DFT results

## Al3BiO6 in Cmc2_1
r2SCAN+rVV10 results
volume: 11.7 A^3/atom

## As2InK3 in Ibam
r2SCAN+rVV10 results
enthalpy of formation: -0.60 eV per atom